Calculated properties

[PBE0-D3(BJ)] the gas-phase reaction [GaEt]2 → 2 GaEt: enthalpy of dissociation at 298 K = 55.7 kJ/mol, entropy of reaction at 298 K and 1 bar = 156 J/(mol K)
[rev-vdW-DF2//r2SCAN+rVV10] OH-terminated amorphous SiO2 (4.1 OH nm⁻²), reaction [C7H17NO2Si]H* + MoCl5 → [C7H17NO2Si]MoCl4* + HCl at a full inhibitor layer of (3-aminopropyl)triethoxysilane (bound by APTES + H* → SiC7H18NO2* + C2H6O; 1.4 per nm²), supercell area of 1.45 nm² (remark: not checked against measurements; an unconfirmed saddle; one patch of a glass that a learned potential made; the slab has a lower form): saddle-point energy relative to the isolated reactants = -0.11 eV, E_a from the adsorbed state = 0.51 eV
[transition-state theory on optB88-vdW//r2SCAN+rVV10] hydroxylated monoclinic ZrO2(-111), with 4.5 bridging OH per nm², reaction O-H* + Ru(tmm)(CO)3 → O-Ru(CO)3(tmm·H)* (Ru(tmm)(CO)3 = tricarbonyl(trimethylenemethane)ruthenium) at a full inhibitor layer of acetic acid (bound by AcOH + OH* → C2H3O2* + H2O; 4.5 per nm²), less one molecule per cell,, 1.33 nm² cell, gas at 10 Pa (remark: not checked against measurements; the product can fall back, so it assumes a further step that takes 1 s; with estimated vibrations): common logarithm of the net per-site reaction rate in s⁻¹ at 150 °C, competition from other reactions ignored = -13.4, common logarithm of the net per-site reaction rate in s⁻¹ at 250 °C, competition from other reactions ignored = -13.4, common logarithm of the net per-site reaction rate in s⁻¹ at 350 °C, competition from other reactions ignored = -13.4
[HSE06 ΔSCF on r2SCAN geometries] zinc(II) oxide, magnesium–sodium complex (Mg_Zn–Na_Zn), charge -1, atom: Mg with 4 O at 1.91 to 1.97 Å, part of the defect (remark: such values missed their lab check, which had only other elements; the frozen core may make Mg's shifts 10 to 20% too large): Mg 2p core-level binding energy shift relative to substitutional Mg on the Zn site in charge state 0 = -0.58 eV
[optB88-vdW//r2SCAN+rVV10] OH-terminated amorphous HfO2 (6.7 OH nm⁻²), H2 adsorbed on a full inhibitor layer of 3-hexyne (bound by hexyne + H* → C6H11*; 2.5 per nm²), supercell area of 1.19 nm² (remark: r2SCAN+rVV10 missed its lab check on layers' densities and losses; one patch of a glass that a learned potential made): adsorption energy of the intact molecule, negative when bound = -0.11 eV
[B3LYP-D4/C-PCM with 12 explicit outer waters] [Ce(C4H4O6)(H2O)6]⁺ dissolved in water, dodecahedral, doublet, ligand bound by 2 carboxyl O, protonated at alcohol O ×2; ligand, in any protonation state: L-tartrate: mean Ce–O_carboxyl distance = 2.544 Å, mean bond length ⟨Ce–O_w⟩ = 2.603 Å, total number of HBs donated to the outer solvating waters = 10, number of hydrogen bonds accepted from outer-sphere water molecules = 9
[RPBE on rescaled r2SCAN geometries] tungsten semicarbide in P-31m, H at a vacancy trap on the C sublattice, energetically most favorable C site, H adjacent to 6 W (remark: not checked against measurements): interstitial H–vacancy binding energy without zero-point correction (positive = attractive) = 0.48 eV, H–vacancy binding energy (relative to interstitial H, positive for attraction, with r2SCAN ZPE correction) = 0.44 eV
[r2SCAN+rVV10] short-circuited TiN(111)/Al0.67Sc0.33N(0001)/TiN(111) capacitor with a wurtzite film and Ti-terminated electrodes, 8 cation planes thick, ordered alloy with zigzag chains of the rarer cation, at +2% biaxial strain, rock-salt TiN strained to fit the film, abrupt single-domain model (remark: not checked against measurements): internal electric field along the film normal (positive along the polarization) = 6.1 MV/cm
[RPBE] sulfur impurity at the CSL Σ3 (112)[1-10] symmetric tilt boundary in face-centred cubic rhodium, 1 solute atom per 0.71 nm² (remark: the same calculation in r2SCAN missed its lab check): solute segregation energy to the lowest-energy site from a substitutional site in bulk Rh (negative if bound) = -1.16 eV
[r2SCAN+rVV10] Cu2O(100) with 5.6 bridging OH per nm² (a model of copper's native oxide), reaction [C4H9O3P]H* + Hf(NMe2)4 → [C4H9O3P]Hf(NMe2)3* + HNMe2 (Hf(NMe2)4 = tetrakis(dimethylamido)hafnium) at a full inhibitor layer of butylphosphonic acid (bound by BuPO3H2 + OH* → PC4H10O3* + H2O; 5.6 per nm²), less one molecule per cell,, 1.43 nm² cell (remark: not checked against measurements; a surface atom is drawn up, over an unknown barrier; its electronic state is in doubt; other bonds change too; the reference layer relaxed to a lower form): ΔE_rxn (separated reactants → adsorbed products) = -0.41 eV, reaction energy from the separated reactants to the separated products = 0.11 eV
[HSE06-D3(BJ)//r2SCAN+rVV10] amorphous Si3N4 with 4.3 NH2 and 4.3 NH per nm², HfCl4 adsorbed on a full inhibitor layer of CF3COOH (bound by CF3COOH + NH2* → C2O2F3* + NH3; 3.4 per nm²), less one molecule per cell,, 1.16 nm² cell (remark: not checked against measurements; one patch of a glass that a learned potential made; the slab has a lower form): adsorption energy of the intact molecule, negative when bound = -1.05 eV
[scalar-relativistic r2SCAN] isolated neutral V–W atom pair, lowest-energy spin-unrestricted solution found: S² expectation value at an internuclear distance of 0.3 Å = 3.77, S² expectation value at an internuclear distance of 0.35 Å = 3.76, S² expectation value at an internuclear distance of 0.4 Å = 0.76, S² expectation value at an internuclear distance of 0.45 Å = 0.76, S² expectation value at an internuclear distance of 0.5 Å = 0.75, S² expectation value at an internuclear distance of 0.6 Å = 0.75
[rev-vdW-DF2] HCl* → Cl* + H* on CO-precovered Ir(111) (5.8 CO/nm²), A = 1.03 nm² (remark: not checked against measurements): surface reaction energy ΔE, each adsorbate in its own cell = -0.94 eV
[r2SCAN+rVV10] La-doped monoclinic Hf0.5Zr0.5O2 (P21/c) with La on 18.8% of cation sites and charge-compensating vacancies on 4.69% of O sites, no applied stress, one SQS realization with cell contents Hf13Zr13La6O61: cell angle beta = 97.5 degrees, volume/cation = 36.68 Å³
[ωB97M-V//ωB97X-D3(BJ)] gaseous C4F10, name: decafluorobutane: C 2p AO contribution to the excess-electron MO (highly stretched anion) = 50 %, F 2p AO contribution to the excess-electron MO (highly stretched anion) = 39 %, share of the extra electron's orbital in the much stretched anion that lies outside the free atoms' occupied shells = 5 %, root-mean-square radius of the extra electron's orbital in the much stretched anion = 1.6 Å
[HISS] oxygen vacancy near the Al2O3/GaN(0001) interface, 2.7 Å into amorphous Al2O3 from interface 1 (Ga face, (0001), of GaN), site bonded to 3 Al, E_F at the GaN VBM, relative to O2 molecules (remark: one site in one model; includes a wider rearrangement of the stack; not converged with the cell's size; a lower structure may be missing; not checked against measurements): formation energy of the defect with charge q = +2 = -1.23 eV
[HSE06 (relaxed in HSE06)] F_O in amorphous In-Ga oxide (In:Ga = 1:1), at an O site with original Ga–O bonds of 1.98 and 2.04 Å and In–O bonds of 2.16 and 2.54 Å (remark: a learned potential made the glass; not checked against measurements; one site in one model): (1-/1+) defect level below the bottom of the conduction band = -0.73 eV
[r2SCAN] amorphous In-Ga oxide (In:Ga = 1:2), In atom (with a share of the trapped electrons; neighbours O at 2.08, 2.13 and 2.26 Å; nearest metal Ga at 2.59 Å; 3.59 Å from the defect) at interstitial H (charge -1; as a hydroxyl; nearest metals In at 2.6 Å, In at 2.7 Å, Ga at 2.9 Å, Ga at 3.0 Å and Ga at 3.2 Å) (remark: not checked against measurements; a learned potential made the glass; metals trap two of the electrons, and in HSE06 such forms are almost never as stable as charge +1; includes a lasting rearrangement of the glass; without the cell's charged background, about 0.2 eV higher per unit of positive charge; with the core hole its sign may differ): initial-state contribution to the In 1s binding energy shift from the average over In atoms in the defect-free film = -0.20 eV, In 1s BE shift (initial state only, same atom, defective minus pristine) = 0.39 eV
[scalar-relativistic r2SCAN] isolated neutral He–Ca atom pair, lowest-lying electronic state obtained: highest occupied molecular orbital (HOMO) energy at r = 0.25 Å = -2.51 eV, highest occupied molecular orbital (HOMO) energy at r = 0.3 Å = -2.64 eV, highest occupied molecular orbital (HOMO) energy at r = 0.35 Å = -2.74 eV, highest occupied molecular orbital (HOMO) energy at r = 0.4 Å = -2.77 eV, highest occupied molecular orbital (HOMO) energy at r = 0.45 Å = -2.72 eV, highest occupied molecular orbital (HOMO) energy at r = 0.5 Å = -2.59 eV
[PBEsol on rescaled r2SCAN geometries] copper in Fm-3m, substitutional-interstitial Mn-N pair (Mn on the Cu site), supercell, N_sites = 108 (remark: not checked against measurements; only an order of magnitude, with no vibrational entropy): log₁₀ K_eq for the pairing reaction X + Y ⇌ XY at 100 °C (dilute limit, concentrations normalized per host atom) = 11.6, log₁₀ K_eq for the pairing reaction X + Y ⇌ XY at 400 °C (dilute limit, concentrations normalized per host atom) = 6.8
[r2SCAN] tungsten silicide in I4/mmm, self-supporting film (orientation (110), thickness 0.45 nm), 2 monolayers, 300 K, transport along [1-10] (remark: not checked against measurements): width-normalised Sharvin conductance G_Sh/W = 4.39 G₀/nm, area-normalized ballistic conductance = 0.748 ×10¹⁵ S/m², ratio of ballistic conductance per cross-sectional area to that of the bulk = 5.71, conductivity relative to bulk at the same constant relaxation time = 2.81
[transition-state theory with Eckart tunneling on r2SCAN-D4//ωB97X-D3(BJ)] gas-phase formation of MoH(O)Cl3 and SiHCl3 from MoOCl4 and SiH2Cl2 via ligand exchange (remark: not checked against measurements): common logarithm of the high-pressure limiting rate coefficient in cm³ molecule⁻¹ s⁻¹ at 100 °C = -25.5, common logarithm of the high-pressure limiting rate coefficient in cm³ molecule⁻¹ s⁻¹ at 200 °C = -23.3, common logarithm of the high-pressure limiting rate coefficient in cm³ molecule⁻¹ s⁻¹ at 300 °C = -21.8, common logarithm of the high-pressure limiting rate coefficient in cm³ molecule⁻¹ s⁻¹ at 400 °C = -20.8
[r2SCAN] indium gallium zinc oxide in P2/m, vacancy–vacancy complex (V_O–V_O), Ga and Zn ordered in rows, charge 0, on the O site with 2 Ga at 1.88 to 2.15 Å and 2 Zn at 1.97 Å, atom: Zn with 4 O at 2.01 to 2.26 Å, 1.7 Å from the defect (remark: the vacancy's electrons may be shared out unevenly): ground-state Bader charge of Zn = 1.09 e, Δq_Bader(Zn) relative to the pristine bulk = -0.24 e
[HSE06 on r2SCAN geometries] In-Zn-O in the amorphous phase (In:Zn at. ratio 1:1), O atom (bonded to 2 In and 2 Zn; 2.83 Å from the defect) at an O vacancy holding one H (charge +1; as H on metal; the missing O was bonded to 3 In and 1 Zn; nearest metals In at 2.0 Å, In at 2.3 Å, In at 2.5 Å, Zn at 2.6 Å and Zn at 2.6 Å) (remark: such values missed their lab check; a learned potential made the glass): ¹⁷O quadrupolar coupling constant C_Q = -2.47 MHz